Crystal & Space group & System & Method & Remark & Volume per atom [Å^3/atom] \\
\hline
orthorhombic AgCoCuSn & Pmmm, no. 47 & - & PET-OMat-S (machine-learned potential) & - & 15.3 \\
orthorhombic Cu3NiRu5 & Imm2, no. 44 & - & MACE-MPA-0 (machine-learned potential) & - & 12.9 \\
rhombohedral Ga2N7Sc3Y2 & R3m, no. 160 & ε_biax = +1.2% in the (0001) plane & DFT-r2SCAN & - & 12.0 \\
rhombohedral As2BaNa4 & R-3m, no. 166 & ε_biax = +1% in the (10-10) plane & SevenNet-0 (machine-learned potential) & - & 28.3 \\
orthorhombic AlMnPt2 & Cmmm, no. 65 & ε_biax = +3% in the (010) plane & rVV10 & not the ground state & 15.3 \\
tetragonal Ag8Zr & I4/mmm, no. 139 & - & DFT (LDA) & - & 16.7 \\
monoclinic AsIn3NSb & Cm, no. 8 & Cm-ordered, unlike-pair fraction 56% & DFT-r2SCAN & - & 25.5 \\
Au2CuSn4 & C2/m & +4.5% biaxial strain in the (010) plane & DFT-r2SCAN & - & 23.4 \\